Relaxed structures from a DFT study of the gas-phase protolysis Al(CH3CH(CH3)O)(CH3)2 + CH3CH2OH → Al(CH3CH(CH3)O)(CH3CH2O)(CH3) + CH4

They can include metastable forms and fragments. Learned potentials proposed many of the starting structures.

A free molecule (1 Al, 6 C, 15 H and 2 O atoms, singlet), relaxed in ωB97X-D3(BJ):
24
pbc="F F F"
Al -1.571 -0.016 0.177
C -3.469 0.069 -0.182
H -3.696 0.831 -0.945
H -4.049 0.299 0.725
H -3.834 -0.894 -0.576
C 0.746 1.306 2.475
H 0.86 1.747 1.47
H 0.035 1.926 3.043
H 1.725 1.349 2.979
C 0.243 -0.128 2.38
H 0.165 -0.562 3.393
H 0.977 -0.745 1.827
O -1.025 -0.196 1.772
C 1.398 0.482 -2.542
H 2.487 0.36 -2.659
H 1.163 1.557 -2.563
H 0.895 0.003 -3.397
C 0.914 -0.14 -1.237
H 1.44 0.358 -0.399
C 1.214 -1.636 -1.169
H 2.296 -1.83 -1.248
H 0.704 -2.16 -1.993
H 0.86 -2.062 -0.216
O -0.479 0.081 -1.115

The reactants' complex (1 Al, 7 C, 19 H and 2 O atoms, singlet), relaxed in ωB97X-D3(BJ):
29
pbc="F F F"
Al 0.26 0.367 0.396
C 0.088 -0.27 2.248
H -0.658 -1.077 2.358
H -0.163 0.519 2.978
H 1.053 -0.697 2.576
C 1.393 1.918 0.006
H 1.309 2.242 -1.046
H 1.136 2.787 0.637
H 2.46 1.702 0.192
C 2.318 -1.919 -0.791
H 2.721 -1.151 -0.109
H 1.932 -2.751 -0.181
H 3.154 -2.29 -1.406
C 1.198 -1.34 -1.656
H 1.619 -0.497 -2.243
C 0.649 -2.374 -2.634
H 1.436 -2.742 -3.312
H -0.157 -1.933 -3.242
H 0.233 -3.232 -2.081
O 0.145 -0.865 -0.846
C -2.487 2.352 1.499
H -3.306 2.517 2.215
H -2.475 3.184 0.779
H -1.538 2.356 2.055
C -2.685 1.031 0.787
H -2.698 0.189 1.497
H -3.62 1.025 0.207
O -1.588 0.849 -0.138
H -1.728 0.1 -0.745
